Calculated properties

formula	symmetry	case	theory	total mass-weighted distortion ΔQ (+2/+1) [amu^½ Å]	maximum atomic displacement between charge states +2 and +1 [Å]
4H-SiC	P63mc	S on C's site, on the hexagonal site of C, net spin 0 μB at charge +2 and 1 μB at charge +1	HISS	1.40	0.23